Calculated properties

| compound | symmetry | case | method | remark | net spin moment [μB/atom] | measured |
|---|---|---|---|---|---|---|
| MgReF6 | R-3 | at 10 GPa | TASK | - | 0.38 | - |
| Ge<sub>2</sub>NiRuSm | I-4m2 | - | HSE | doubtful: the run may have ended in a false, metastable or unconverged electronic or spin state | 1.19 | - |
| FeTa2Ga2 | P4/mbm | - | optB88-vdW | - | 0.38 | - |
| Co<sub>2</sub>GaNi | P4/mmm | spins 90° spiral | GGA-PBEsol | - | 0.00 | - |
| Ag<sub>2</sub>CoSiTe<sub>4</sub> | I-4 | - | r²SCAN | not the ground state | 0.38 | - |
| MgMn<sub>3</sub>Te<sub>4</sub> | P-43m | - | LDA | not the ground state | 1.87 | - |
| URuAl₅ | P4/mmm | - | r²SCAN | not the ground state | 0.34 | - |
| rock-salt neptunium monotelluride | - | - | PBEsol+SOC | - | 1.89 | - |
| MnN<sub>3</sub>Sr<sub>3</sub> | P6<sub>3</sub>/m | +1% biaxial strain in the (0001) plane | HSE | - | 0.29 | - |
| Fe5Al3 | Im-3m | -1% biaxial strain in the (001) plane | GGA-PBEsol | - | 0.54 | - |
| manganese disulfide | Fmm2 | - | HSE06+D3(BJ) | - | 1.00 | - |
| FeRh2Al | P4/mmm | spins up-up-down | GAM | - | 0.38 | - |
| In<sub>3</sub>Pu | Pm-3m | - | HSE12s | not the ground state; doubtful | 1.33 | - |
| MnCo4Al2Cd | Pmmm | on the lattice of MnCo4Al2In | HSE | - | 1.26 | - |
| BeMgMn<sub>2</sub>Te<sub>4</sub> | Cm | +4.5% uniaxial strain along [010] | HSE | - | 0.00 | - |
| Al<sub>2</sub>MnRu<sub>3</sub> | P4/mmm | - | LDA | not the ground state | 0.35 | - |
| Ca<sub>3</sub>IrO<sub>6</sub> | Fm-3m | - | HSE | - | 0.30 | - |
| CoHO<sub>3</sub>Sr<sub>2</sub> | Immm | - | r²SCAN | - | 0.16 | - |
| AgErS<sub>2</sub> | R-3m | - | GGA-PBEsol | - | 0.73 | - |
| Ba<sub>2</sub>Fe<sub>2</sub>NiO<sub>6</sub> | Cmce | - | PBE+U | - | 0.00 | - |
| Rh<sub>2</sub>RuSn<sub>3</sub>U<sub>3</sub> | P-6 | +1% biaxial strain in the (0001) plane | BEEF-vdW | - | 0.68 | - |
| Mn<sub>2</sub>Mo<sub>3</sub>Ni<sub>3</sub>Pt<sub>2</sub> | P4/mmm | +2% biaxial strain in the (110) plane | GGA-PBEsol | doubtful: a reported test of magnetic order or of stability may not show what is said of it | 0.77 | - |
| Co<sub>2</sub>FeMnNi<sub>4</sub> | Pmm2 | -4.5% biaxial strain in the (001) plane, other dimensions held | r²SCAN | - | 1.52 | - |
| Co3AuNi4 | Cm | - | HISS | - | 1.18 | - |
| Ca<sub>2</sub>CuO<sub>6</sub>Ru | R3 | on the lattice of Ca2RuAgO6 | HLE16 | - | 0.10 | - |
| Ta2WFe | P4/mmm | spins alternating (100) planes | r²SCAN-L | - | 0.00 | - |
| hematite (ferric oxide) | - | at 2.5 GPa | vdW-DF-cx | doubtful: the result may owe much to the strain of another method's geometry | 0.40 | Fe2O3 (α (hematite), R-3c) at ambient pressure: saturation moment per atom = 0.002 μB (in a saturating field, along perpendicular to [111], weak ferromagnetic moment of canted antiferromagnet) |
| Co<sub>2</sub>FeGa<sub>3</sub> | P4/mmm | +1% biaxial strain in the (001) plane | MVS | doubtful: the cells may be in different spin or electronic states, so their differences needn't come from the stated change | 0.49 | - |
| AlCuZr | Imma | - | GGA-PBEsol | - | 0.20 | - |
| Ti4S3SeTe4 | P3m1 | on the lattice of Mo4S3SeTe4 | rev-vdW-DF2 | - | 0.02 | - |
| Cu<sub>3</sub>Ti<sub>4</sub>W | P4/mmm | -4.5% biaxial strain in the (100) plane, other dimensions held | GGA-PBEsol | - | 0.20 | - |
| americium dibromide | P2<sub>1</sub>/c | - | EV93 | - | 2.33 | - |